{"compound": "tetragonal Sc₄ZrAg₃", "space_group": "#123", "system": "platinum-on-silver substitution (PtAg) (14-fold site), 1 out of 12", "method": "r2SCAN", "substitutional energy [eV]": -2.3}
{"compound": "triclinic MgBi₂F₁₂", "space_group": "#2", "system": "chlorine-on-fluorine substitution (ClF) (site 4 of 6), 1 out of 24", "method": "PBEsol+D3", "remark": "doubtful: it includes the strain energy of another functional's geometry", "substitutional energy [eV]": 2.2}
{"compound": "orthorhombic Sr₂SnO₄", "space_group": "#64", "system": "copper-on-tin substitution (CuSn), 1 out of 4", "method": "r2SCAN+rVV10", "substitutional energy [eV]": 5.2}
{"compound": "rhombohedral Tl₂InTiCl₆", "space_group": "#148", "system": "manganese-on-titanium substitution (MnTi), 1 out of 4", "method": "r2SCAN+rVV10", "remark": "doubtful: the reference from which the result counts may be unsound", "substitutional energy [eV]": 0.8}
{"compound": "FeCo2Ga", "space_group": "Fm-3m", "system": "Sn substituting for Co, 1 in 16", "method": "r2SCAN", "substitutional energy [eV]": 2.5}
{"compound": "rhombohedral CaBi₂SnO₆", "space_group": "#146", "system": "antimony-on-tin substitution (SbSn), 1 out of 4", "method": "r2SCAN", "remark": "doubtful", "substitutional energy [eV]": 2.4}
{"compound": "cubic Hf₃Zn₃N", "space_group": "#227", "system": "boron-on-nitrogen substitution (BN), 1 out of 4", "method": "r2SCAN", "substitutional energy [eV]": 2.8}
{"compound": "trigonal Ni₂AuIn₂", "space_group": "#156", "system": "cadmium-on-gold substitution (CdAu) (6-fold site), 1 out of 6", "method": "PBEsol", "substitutional energy [eV]": -0.2}
{"compound": "hexagonal K₄Na₂AsBi", "space_group": "#187", "system": "tin-on-bismuth substitution (SnBi), 1 out of 4", "method": "r2SCAN", "substitutional energy [eV]": 1.6}
{"compound": "hexagonal Sr₅Ir₃O₁₂", "space_group": "#189", "system": "ruthenium-on-iridium substitution (RuIr), 1 out of 6", "method": "HSE06", "remark": "doubtful: the cells may be in different spin or electronic states, so their differences needn't come from the stated change", "substitutional energy [eV]": -4.2}
{"compound": "tetragonal Hf₂PdCu₂", "space_group": "#127", "system": "silver-on-palladium substitution (AgPd), 1 out of 6", "method": "PET-OMat-S (machine-learned potential)", "substitutional energy [eV]": 1.1}
{"compound": "ScNi2Zn10", "space_group": "P-1", "system": "Co substituting for Ni, 1 in 4", "method": "r2SCAN", "substitutional energy [eV]": 0.8}
{"compound": "α-Zn₃BPO₇", "system": "sulfur-on-oxygen substitution (SO) (site 1 of 9), 1 out of 28", "method": "HSE06", "substitutional energy [eV]": 3.2}
{"compound": "orthorhombic Mg₂TiO₄", "space_group": "#55", "system": "niobium-on-titanium substitution (NbTi), 1 out of 4", "method": "r2SCAN+D3(BJ)", "substitutional energy [eV]": 2.0}
{"compound": "KCu3Se2", "space_group": "C2/m", "system": "Zn substituting for Cu (9-fold site), 1 in 18", "method": "r2SCAN", "substitutional energy [eV]": 0.5}
{"compound": "stannite Cu₂CdSnTe₄", "system": "tantalum-on-cadmium substitution (TaCd), 1 out of 4", "method": "r2SCAN", "remark": "doubtful", "substitutional energy [eV]": 1.9}
{"compound": "Ba7In3O2", "space_group": "P2/m", "system": "Y substituting for Ba (site 3 of 4), 1 in 14", "method": "r2SCAN+D3(BJ)-ATM", "substitutional energy [eV]": -0.2}
{"compound": "4H-Ge", "system": "substitutional titanium (TiGe) (site 2 of 2), 1 out of 32", "method": "MACE-MPA-0 (machine-learned potential)", "substitutional energy [eV]": 1.5}
{"compound": "tetragonal ordered Ag₂Te₀.₅Se₂.₅", "space_group": "#87", "system": "sulfur-on-selenium substitution (SSe) (next to 5 Ag and 1 Te), 1 out of 15", "method": "mBEEF", "remark": "doubtful: it includes the strain energy of another functional's geometry", "substitutional energy [eV]": 0.0}
{"compound": "tetragonal MnNiZn₆", "space_group": "#123", "system": "copper-on-nickel substitution (CuNi), 1 out of 4", "method": "PBEsol", "substitutional energy [eV]": 0.5}
{"compound": "rhombohedral Bi₆TeO₁₂", "space_group": "#148", "system": "sulfur-on-oxygen substitution (SO) (next to 1 Te), 1 out of 24", "method": "HSE06", "substitutional energy [eV]": 2.4}
{"compound": "tetragonal SiS2", "space_group": "I-42d", "system": "Sn substituting for Si, 1 in 16", "method": "r2SCAN", "substitutional energy [eV]": 1.0}
{"compound": "chalcopyrite AgInS2", "space_group": "I-42d", "system": "Ge substituting for In, 1 in 8", "method": "rev-vdW-DF2", "remark": "doubtful: it includes the strain energy of another functional's geometry", "substitutional energy [eV]": 1.3}
{"compound": "hexagonal Zr₄ZnInC₂", "space_group": "#187", "system": "gallium-on-zinc substitution (GaZn), 1 out of 4", "method": "HSE06", "substitutional energy [eV]": -1.0}